Simulation summary

[HSE] CrB-type YGe in Cmcm: electronic density of states near the Fermi level (within about 0.2 eV) = 0.390 states/eV per atom, mean Fermi speed = 5.779 10⁵ m/s
[HSE] LiNbO2 in P63/mmc, +3% uniaxial strain along [11-20], other dimensions held: calculated direct band gap = 2.100 eV
[HSE] In₂S in Cmcm, -4.5% biaxial strain in the (001) plane: V/N = 22.9 Å3/atom
[GGA-PBEsol] Au in R-3m: electronic density of states near the Fermi level (within about 0.2 eV) = 0.292 states/eV per atom, direction-averaged Drude plasma frequency = 8.667 eV, ħω_p,ab = 8.694 eV, ωp ∥ c = 8.612 eV, bulk resistivity × MFP, directional mean = 8.514 10⁻¹⁶ Ω m², ρλ figure of merit for basal-plane transport = 8.295 10⁻¹⁶ Ω m² [expt.: Au (Fm-3m): plasma energy 9 eV (approximate, Drude plasma energy), plasma energy 8.6 eV (Drude fit to optical data), plasma energy 9.06 eV (Drude fit to measured dielectric function)]
[DFT-LDA] L12 AgCu₃ (remark: without LO-TO splitting): maximum zone-center phonon frequency (no LO-TO splitting) = 243 cm⁻¹
[r²SCAN] KBaHgBi in F-43m: heat of formation = -0.77 eV per atom
[MACE-MPA-0 (machine-learned potential)] Sn₃AuN in Pm-3m (remark: without LO-TO splitting): maximum zone-center phonon frequency (no LO-TO splitting) = 106 cm⁻¹
[DFT-LDA] Ge₂As₂Te₅ in P-3m1, -1.5% uniaxial strain along [11-20]: strain energy = 1.562 meV per atom, axial stress under uniaxial loading (tensile positive) = -1.267 GPa